| Compound | Symmetry | Theory | Remark | Result |
|---|---|---|---|---|
| SrMg2Bi2 | I4/mmm | HSE06 | - | average volume per atom 31 Å³/atom |
| Be2SbN3 | Cmc21 | PBEsol | - | εs 12 |
| ordered W0.25Mo0.75C | Pmm2 | HSE06 | - | average volume per atom 10 Å³/atom |
| Ca2In4S7O | R3m | r2SCAN+D3(BJ)-ATM | doubtful | direction-averaged hole mass mh (harmonic mean) 0.904 mₑ |